Calculated properties

crystal  space group  case  method  net magnetic moment μ [μ_B/atom]
NpSn3  Pm-3m  +4.5% biaxial strain in the (001) plane  HISS  0.0